DFT results

At the r2SCAN level, LaCdSnH (P4/nmm) shows an imaginary part of the interband dielectric function at 0.5 eV of 16, an imaginary part of the interband dielectric function at 0.75 eV of 31, an imaginary part of the interband dielectric function at 1 eV of 26, an imaginary part of the interband dielectric function at 1.25 eV of 23, an imaginary part of the interband dielectric function at 1.5 eV of 25 and an imaginary part of the interband dielectric function at 2 eV of 25. At the r2SCAN level, Zr2RhAl (Amm2) shows an imaginary part of the interband dielectric function at 0.5 eV of 57, an imaginary part of the interband dielectric function at 0.75 eV of 74, an imaginary part of the interband dielectric function at 1 eV of 48, an imaginary part of the interband dielectric function at 1.25 eV of 36, an imaginary part of the interband dielectric function at 1.5 eV of 30 and an imaginary part of the interband dielectric function at 2 eV of 23. According to r2SCAN, Sr3Nb2O7 (I4/mmm) has an imaginary part of the interband dielectric function at 0.5 eV of 0.73, an imaginary part of the interband dielectric function at 0.75 eV of 4.6, an imaginary part of the interband dielectric function at 1 eV of 19, an imaginary part of the interband dielectric function at 1.25 eV of 5.1, an imaginary part of the interband dielectric function at 1.5 eV of 0.55 and an imaginary part of the interband dielectric function at 2 eV of 0.39. According to r2SCAN, ZrRh2Au (#123) has an imaginary part of the interband dielectric function at 3 eV of 34 and an imaginary part of the interband dielectric function at 5 eV of 8.3. At the r2SCAN level, BaLaMg4Pt2 (#38) shows an imaginary part of the interband dielectric function at 3 eV of 9.2 and an imaginary part of the interband dielectric function at 5 eV of 4.7. At the r2SCAN+U level, Cr2TaO6 (P-31m) shows an imaginary part of the interband dielectric function at 3 eV of 2.0 and an imaginary part of the interband dielectric function at 5 eV of 7.0. According to r2SCAN, CaRhIrSn2 (#129) has an imaginary part of the interband dielectric function at 0.5 eV of 82, an imaginary part of the interband dielectric function at 0.75 eV of 60, an imaginary part of the interband dielectric function at 1 eV of 32, an imaginary part of the interband dielectric function at 1.25 eV of 33, an imaginary part of the interband dielectric function at 1.5 eV of 25 and an imaginary part of the interband dielectric function at 2 eV of 13. At the r2SCAN level, HfRu4Al3 (#47) shows an imaginary part of the interband dielectric function at 3 eV of 14 and an imaginary part of the interband dielectric function at 5 eV of 10. According to r2SCAN, Ni2IrSn (#123) has an imaginary part of the interband dielectric function at 0.5 eV of 48, an imaginary part of the interband dielectric function at 0.75 eV of 53, an imaginary part of the interband dielectric function at 1 eV of 54, an imaginary part of the interband dielectric function at 1.25 eV of 35, an imaginary part of the interband dielectric function at 1.5 eV of 30 and an imaginary part of the interband dielectric function at 2 eV of 27. At the r2SCAN level, V5Cr4Mn (#123) shows an imaginary part of the interband dielectric function at 3 eV of 33 and an imaginary part of the interband dielectric function at 5 eV of 9.3. At the r2SCAN level, Co4ZnAl5 (#123) shows an imaginary part of the interband dielectric function at 3 eV of 13 and an imaginary part of the interband dielectric function at 5 eV of 11. At the r2SCAN level, Ca2Pd4AlSi3 (#115) shows an imaginary part of the interband dielectric function at 0.5 eV of 83, an imaginary part of the interband dielectric function at 0.75 eV of 56, an imaginary part of the interband dielectric function at 1 eV of 28, an imaginary part of the interband dielectric function at 1.25 eV of 21, an imaginary part of the interband dielectric function at 1.5 eV of 16 and an imaginary part of the interband dielectric function at 2 eV of 10. At the r2SCAN level, Ca3Au4Ge4 (#71) shows an imaginary part of the interband dielectric function at 0.5 eV of 54, an imaginary part of the interband dielectric function at 0.75 eV of 40, an imaginary part of the interband dielectric function at 1 eV of 25, an imaginary part of the interband dielectric function at 1.25 eV of 14, an imaginary part of the interband dielectric function at 1.5 eV of 8.6 and an imaginary part of the interband dielectric function at 2 eV of 8.8. According to r2SCAN, Ag3Sn (Imm2) has an imaginary part of the interband dielectric function at 3 eV of 6.9 and an imaginary part of the interband dielectric function at 5 eV of 4.3. According to r2SCAN, MgCuAl (#74) has an imaginary part of the interband dielectric function at 3 eV of 11 and an imaginary part of the interband dielectric function at 5 eV of 4.6. According to r2SCAN, Sc2Ir5SiB2 (#127) has an imaginary part of the interband dielectric function at 3 eV of 17 and an imaginary part of the interband dielectric function at 5 eV of 13.